DFT results

Al (space group Fm-3m), in biaxial tension in (110), equal strains in the plane, free along its normal / r2SCAN / strain energy E_s at biaxial strain ε = 12% 172.7 meV per atom